Crystal; Space group; System; Functional; Remark; Result
ZnInGaO4; R3m; Li on Ga's site; r2SCAN meta-GGA; this charge state isn't settled; Bader charge of the Li atom in charge state +1 0.89 e
wurtzite AlN; P63mc; Li on Al's site; r2SCAN meta-GGA; -; "Bader charge of the Li atom in charge state +4 0.87 e; Bader charge of the Li atom in charge state -2 0.87 e"
o-HfO2; Pca2_1, No. 29; Li dopant on a Hf site; r2SCAN meta-GGA; -; "Bader charge of the Li atom in charge state 0 0.91 e; Bader charge of the Li atom in charge state -1 0.91 e; Bader charge of the Li atom in charge state -3 0.92 e"
c-BAs; -; Li interstitial; r2SCAN meta-GGA; -; Bader charge of the Li atom in charge state +1 0.84 e